Computed values

Calculations on CH3CH2CH2CH2(ads) → CH3CH2CH2CH(ads) + H(ads) on the Ru(0001) surface with r2SCAN+rVV10//rev-vdW-DF2 (remark: not checked against measurements) yield a ΔEr (each adsorbed species calculated separately) of -0.44 eV.
Calculations on the elementary step BC* → C* + B* over Mo(321) with optB88-vdW//rev-vdW-DF2 (remark: not checked against measurements) yield a ΔEr (each adsorbed species calculated separately) of 0.55 eV.
Calculations on the reaction O-[C6H15Si]* + MoO2Cl2 → O-MoOCl2(O[C6H15Si])* at a full inhibitor layer of butyl(dimethylamino)dimethylsilane (bound by SiMe2(nBu)(NMe2) + H* → SiC6H15* + C2H7N; 2.1 per nm²), less one molecule per cell, on amorphous SiO2 surface bearing 4.1 OH groups per nm² (1.45 nm² of surface per supercell) with HSE06-D3(BJ)//r2SCAN+rVV10 (remark: not checked against measurements; one patch of a glass that a learned potential made; the slab has a lower form) yield an E(adsorbed products) − E(separated reactants) of -0.64 eV.